Simulation summary

Al1 As3 Ga1 In2 P1 (Cm, #8)
functional: DD-RSH-CAM
calculated band gap E$_{g}$: 1.3 eV